DFT results

formula & symmetry & case & method & result & experiment \\
\hline
KAsF6 & R-3 & - & DFT-r2SCAN & density ρ 3.40 g cm⁻³; decomposition energy ΔE_d (compound minus competing phases) -242 meV/atom & - \\
Co2Pt6B & Fm-3m & - & DFT-r2SCAN & density ρ 16.87 g cm⁻³; decomposition energy ΔE_d (compound minus competing phases) 62 meV/atom; E_coh 5.64 eV/atom; total density of states (TDOS) at E_F 0.54 per eV per atom & - \\
LaCu6Ti4Ru4O24 & Pmm2 & - & DFT-r2SCAN & density ρ 6.15 g cm⁻³; decomposition energy ΔE_d (compound minus competing phases) 18 meV/atom; E_coh 5.45 eV/atom; total density of states (TDOS) at E_F 0.21 per eV per atom & - \\
Ca15Ir16In8 & Pmm2 & no spin & DFT-r2SCAN & density ρ 8.72 g cm⁻³; E_coh 4.69 eV/atom; total density of states (TDOS) at E_F 0.52 per eV per atom & - \\
Sc5SbTe5 & C2/m & - & r2SCAN+rVV10 & density ρ 5.50 g cm⁻³; decomposition energy ΔE_d (compound minus competing phases) 25 meV/atom; E_coh 4.68 eV/atom; total density of states (TDOS) at E_F 0.41 per eV per atom & - \\
FeSi2O5(OH) & P-1 & - & r2SCAN+U+rVV10 & density ρ 3.13 g cm⁻³; decomposition energy ΔE_d (compound minus competing phases) 24 meV/atom & FeSi2O5(OH) (ferripyrophyllite, C2/m): density = 2.99 g/cm³ (measured specific gravity) \\
La2GaAlO6 & R-3 & - & DFT-r2SCAN & density ρ 6.89 g cm⁻³; decomposition energy ΔE_d (compound minus competing phases) 4 meV/atom; E_coh 6.42 eV/atom & - \\
TiMoAl2Si2 & F222 & - & DFT-r2SCAN & density ρ 4.81 g cm⁻³; decomposition energy ΔE_d (compound minus competing phases) 121 meV/atom; E_coh 4.86 eV/atom; total density of states (TDOS) at E_F 0.41 per eV per atom & - \\
RhCu3H & P3m1 & - & DFT-r2SCAN & density ρ 9.48 g cm⁻³; decomposition energy ΔE_d (compound minus competing phases) 30 meV/atom; E_coh 3.88 eV/atom; total density of states (TDOS) at E_F 0.35 per eV per atom & - \\
FeRh & P4/nmm & - & DFT-r2SCAN & density ρ 9.93 g cm⁻³; E_coh 5.16 eV/atom; total density of states (TDOS) at E_F 0.546 per eV per atom & - \\
InAlF4 & Pnma & - & DFT-r2SCAN & density ρ 4.44 g cm⁻³; decomposition energy ΔE_d (compound minus competing phases) 15 meV/atom; E_coh 4.76 eV/atom & - \\
TaNb11Si11B & Amm2 & - & DFT-PBEsol & density ρ 7.12 g cm⁻³; decomposition energy ΔE_d (compound minus competing phases) 93 meV/atom; total density of states (TDOS) at E_F 0.51 per eV per atom & - \\
SrGa2Se4 & Fddd & - & DFT-r2SCAN & density ρ 4.74 g cm⁻³; decomposition energy ΔE_d (compound minus competing phases) -60 meV/atom; E_coh 3.75 eV/atom & - \\
BiSb3S6 & Pmc21 & - & r2SCAN+rVV10 & density ρ 5.15 g cm⁻³; decomposition energy ΔE_d (compound minus competing phases) 4 meV/atom; E_coh 3.29 eV/atom & - \\
ZnZrSe3 & P-3m1 & - & DFT-r2SCAN & density ρ 5.05 g cm⁻³; decomposition energy ΔE_d (compound minus competing phases) 69 meV/atom; E_coh 4.16 eV/atom & - \\
Nb2AuC & P-3m1 & - & DFT-r2SCAN & density ρ 10.85 g cm⁻³; decomposition energy ΔE_d (compound minus competing phases) 23 meV/atom; E_coh 6.42 eV/atom; total density of states (TDOS) at E_F 0.61 per eV per atom & - \\
K9Ni5Sn5O19 & P1 & - & r2SCAN+U & density ρ 5.07 g cm⁻³; decomposition energy ΔE_d (compound minus competing phases) 31 meV/atom & - \\
Hg2CdTeSeS & Cc & - & DFT-r2SCAN & density ρ 6.97 g cm⁻³; decomposition energy ΔE_d (compound minus competing phases) 47 meV/atom; E_coh 2.00 eV/atom; total density of states (TDOS) at E_F 0.00 per eV per atom & - \\
LiVO2(OH)2 & P2_1 & - & r2SCAN+rVV10 & density ρ 2.51 g cm⁻³; decomposition energy ΔE_d (compound minus competing phases) 50 meV/atom; E_coh 4.77 eV/atom & - \\
Na3Li3Cr2F12 garnet & - & - & r2SCAN+U & density ρ 3.05 g cm⁻³; decomposition energy ΔE_d (compound minus competing phases) -9 meV/atom & density = 2.99 g/cm³ (garnet, powder, experimental density, not X-ray) \\
PdGa15O17F15 & P2 & - & r2SCAN+rVV10 & density ρ 5.52 g cm⁻³; decomposition energy ΔE_d (compound minus competing phases) 42 meV/atom; E_coh 4.62 eV/atom & - \\
Zr4O2N3 & P6_3/mmc & - & DFT-r2SCAN & density ρ 6.53 g cm⁻³; E_coh 7.11 eV/atom; total density of states (TDOS) at E_F 0.216 per eV per atom & - \\
Mg3Ga2P4 & R-3m & - & DFT-r2SCAN & density ρ 3.03 g cm⁻³; decomposition energy ΔE_d (compound minus competing phases) 234 meV/atom; E_coh 3.17 eV/atom & - \\
SrCuSF & P4/nmm & - & DFT-r2SCAN & density ρ 5.02 g cm⁻³; decomposition energy ΔE_d (compound minus competing phases) -17 meV/atom; E_coh 4.68 eV/atom & - \\